First-principles data

formula	space group	system	functional	result
Ni3ZnB	Pm-3m	-	DFT (r2SCAN)	magnetic moment 0.00 μ_B/atom
MoNiPt	Pmmn	neutral missing nickel atom (v_Ni), Ni-rich growth conditions	DFT (r2SCAN)	defect formation energy 2.05 eV